DFT results

Calculations on cadmium tetraphosphide (CdP<sub>4</sub>) (space group No. 14) with r²SCAN yield an RMS atomic displacement (Cd, a axis, 298 K) of 0.176 Å, an rms displacement u<sub>rms</sub> of Cd along [010] at T = 298 K of 0.176 Å, an rms displacement of Cd along c at 298 K of 0.120 Å, an RMS atomic displacement (P, a axis, 298 K) of 0.093 Å, an rms displacement u<sub>rms</sub> of P along [010] at T = 298 K of 0.089 Å and an rms displacement of P along c at 298 K of 0.088 Å.

Calculations on Sr2CuGaO3S (space group P4/nmm) with r²SCAN yield an rms displacement of O along c at 298 K of 0.090 Å, an O RMS displacement ⊥ c at 298 K of 0.086 Å, an rms displacement of S along c at 298 K of 0.090 Å and a S RMS displacement ⊥ c at 298 K of 0.083 Å.

Calculations on sodium hexafluorovanadate(III) (Na<sub>3</sub>VF<sub>6</sub>) (space group No. 14) with r2SCAN+U yield an RMS atomic displacement (Na, a axis, 298 K) of 0.126 Å, an rms displacement u<sub>rms</sub> of Na along [010] at T = 298 K of 0.114 Å, an rms displacement of Na along c at 298 K of 0.143 Å, an RMS atomic displacement (V, a axis, 298 K) of 0.088 Å, an rms displacement u<sub>rms</sub> of V along [010] at T = 298 K of 0.083 Å and an rms displacement of V along c at 298 K of 0.091 Å.

Calculations on YMoN<sub>3</sub> (space group No. 40) with r²SCAN yield an RMS atomic displacement (N, a axis, 298 K) of 0.074 Å, an rms displacement u<sub>rms</sub> of N along [010] at T = 298 K of 0.094 Å and an rms displacement of N along c at 298 K of 0.086 Å.

With r²SCAN, we obtain for Ba2MoO3F4 (space group Cc) an RMS atomic displacement (Ba, a axis, 298 K) of 0.096 Å, an rms displacement u<sub>rms</sub> of Ba along [010] at T = 298 K of 0.098 Å, an rms displacement of Ba along c at 298 K of 0.098 Å, an RMS atomic displacement (Mo, a axis, 298 K) of 0.082 Å, an rms displacement u<sub>rms</sub> of Mo along [010] at T = 298 K of 0.079 Å and an rms displacement of Mo along c at 298 K of 0.075 Å.

Calculations on CaLa<sub>2</sub>TiO<sub>6</sub> (space group No. 14) with r²SCAN yield an RMS atomic displacement (Ti, a axis, 298 K) of 0.066 Å, an rms displacement u<sub>rms</sub> of Ti along [010] at T = 298 K of 0.068 Å, an rms displacement of Ti along c at 298 K of 0.066 Å, an RMS atomic displacement (O, a axis, 298 K) of 0.088 Å, an rms displacement u<sub>rms</sub> of O along [010] at T = 298 K of 0.089 Å and an rms displacement of O along c at 298 K of 0.091 Å.

Calculations on RbZn(HSeO<sub>3</sub>)<sub>2</sub>Cl (space group No. 13) with r²SCAN yield an RMS atomic displacement (Cl, a axis, 298 K) of 0.170 Å, an rms displacement u<sub>rms</sub> of Cl along [010] at T = 298 K of 0.146 Å, an rms displacement of Cl along c at 298 K of 0.171 Å, an RMS atomic displacement (O, a axis, 298 K) of 0.143 Å, an rms displacement u<sub>rms</sub> of O along [010] at T = 298 K of 0.158 Å and an rms displacement of O along c at 298 K of 0.132 Å.

With r²SCAN, we obtain for Al<sub>3</sub>O<sub>4</sub>F (space group No. 9) an RMS atomic displacement (F, a axis, 298 K) of 0.071 Å, an rms displacement u<sub>rms</sub> of F along [010] at T = 298 K of 0.070 Å and an rms displacement of F along c at 298 K of 0.077 Å.

Calculations on magnesium indium telluride (MgIn<sub>2</sub>Te<sub>4</sub>) (space group No. 82) with r2SCAN+rVV10 yield an rms displacement of Mg along c at 298 K of 0.143 Å, a Mg RMS displacement ⊥ c at 298 K of 0.138 Å, an rms displacement of In along c at 298 K of 0.126 Å, an In RMS displacement ⊥ c at 298 K of 0.135 Å, an rms displacement of Te along c at 298 K of 0.127 Å and a Te RMS displacement ⊥ c at 298 K of 0.129 Å.

Calculations on Nd2O2(CN2) (space group P-3m1) with r²SCAN yield an rms displacement of N along c at 298 K of 0.082 Å and a N RMS displacement ⊥ c at 298 K of 0.115 Å.

With r²SCAN, we obtain for BiGeSbO<sub>6</sub> (space group No. 163) an rms displacement of O along c at 298 K of 0.084 Å and an O RMS displacement ⊥ c at 298 K of 0.077 Å.

With r²SCAN, we obtain for BaZn(SeO<sub>3</sub>)<sub>2</sub> (space group No. 14) an RMS atomic displacement (Se, a axis, 298 K) of 0.109 Å, an rms displacement u<sub>rms</sub> of Se along [010] at T = 298 K of 0.114 Å, an rms displacement of Se along c at 298 K of 0.108 Å, an RMS atomic displacement (O, a axis, 298 K) of 0.131 Å, an rms displacement u<sub>rms</sub> of O along [010] at T = 298 K of 0.148 Å and an rms displacement of O along c at 298 K of 0.140 Å.